Calculated properties

[r2SCAN+SOC] VWPd4 in P4/mmm, No. 123: calculated E_gap = 0.00 eV
[DFT (r2SCAN)] MgPd5Ag4(110) slab in P4/mmm, No. 123, d_slab = 8.9 Å: calculated E_gap = 0.00 eV
[DFT (PBEsol)] ScHf2NiCu2Al3(010) slab in Amm2, No. 38, d_slab = 5.6 Å: calculated E_gap = 0.00 eV
[DFT (r2SCAN)] ZnSiO3(001) slab in Pnma, No. 62, d_slab = 9.6 Å: calculated E_gap = 3.31 eV